First-principles data

Formula  Symmetry  Case  experiment  Theory  Remark  Electron work function [eV]
potassium hexafluoroplatinate(V) (KPtF6)  -  (11-20) thin film, thickness ≈ 7 Å  -  r2SCAN  -  8.8
(110) Ca5PdAu4 surface  P4/mmm, no. 123  d_slab = 5.0 Å  -  HSE06  doubtful  2.6
BaAuGe2  Cmcm  (001) surface, 11.2 Å film  -  PBEsol  -  3.4
(0001) 9R copper surface  -  d_slab = 12.4 Å  Cu (Fm-3m): work function = 4.48 eV (approximate, photoelectric threshold)  rev-vdW-DF2  doubtful: the k-mesh, or the interpolation on it, may be too coarse  5.2
(110) NbIr8 surface  I4/mmm, no. 139  d_slab = 11.6 Å  -  r2SCAN  -  5.3
(010) FePd6Au5 surface  Cmmm, no. 65  d_slab = 6.0 Å  -  PBEsol  -  5.3
(110) Mg2Ga2Al3 surface  C2/m, no. 12  d_slab = 11.2 Å  -  r2SCAN  -  3.7
(100) LaGa2Al4 surface  Cmmm, no. 65  d_slab = 10.6 Å  -  r2SCAN+SOC  -  4.0
(001) CaPd4P2 surface  P42/mnm, no. 136  d_slab = 5.5 Å  -  rev-vdW-DF2  -  4.2
(10-10) SrLa2 surface  P-3m1, no. 164  d_slab = 9.8 Å  -  r2SCAN+SOC  -  2.8
TiV2Mo  -  (110) thin film, thickness ≈ 9 Å  -  HSE06  -  4.7
(001) LaAuZn2 surface  Cmcm, no. 63  d_slab = 10.1 Å  -  r2SCAN  -  3.9